First-principles data

We ran PET-OMat-S (machine-learned potential) on Sc2Zr3C4 [C2/m] and found that its formation energy is -0.76 eV atom⁻¹. When BaAuZn2Si [I4mm, no. 107] is calculated with PBEsol, the formation energy is -0.43 eV atom⁻¹. When NaSrTa2O6 [Cmmm] is calculated with vdW-DF2, the electronic density of states near the Fermi level (within about 0.4 eV) is 0.180 states/eV per atom. We ran PET-OMat-S (machine-learned potential) on the (010) surface of W4B3 [C2/m] (7.7 Å film) and found that its surface energy σ is 3.42 J/m². When a (10-10) slab of La3MnGa3Ge2 [P-62m, no. 189] (18.7 Å thick film) is calculated with TASK (remark: not the ground state; doubtful), the work function φ is 2.02 eV. We ran PBEsol on a (100) slab of Cd3Zn2SeTe4 [Imm2, no. 44] (8.8 Å thick film) and found that its surface energy σ is 0.27 J/m². When A15 Mo3Al is calculated with PBEsol+DMFT, the largest paramagnetic-state d-shell local moment at long times is 0.039 Bohr magnetons and the maximum equal-time d-shell moment is 1.754 Bohr magnetons. When CdGeO3 [C2/c, no. 15] is calculated with HSE06, the theoretical Eg is 3.32 eV. When a (100) slab of BaBF5 [Pmn21, no. 31] (7.4 Å thick film) is calculated with r²SCAN, the CBM depth below vacuum is 1.07 eV. When an As_O center in YCu2O4 [C2/c, no. 15] (1 out of 16) is calculated with PBEsol, the electronic density of states near the Fermi level (within about 0.4 eV) is 0.323 states/eV per atom, the DOS spin polarization near EF is 8.28 %, the total magnetization of the cell is 2.623 Bohr magnetons and the largest local magnetic moment (spin contribution) is 0.446 Bohr magnetons. We ran MACE-MPA-0 (machine-learned potential) on the (10-10) surface of PdAuSb2 [P-3m1] (11.1 Å film) and found that its surface energy σ is 0.45 J/m². When a (110) slab of Li4UO5 [I4/m, no. 87] (9.5 Å thick film) is calculated with sX-LDA, the theoretical min. direct gap is 3.833 eV.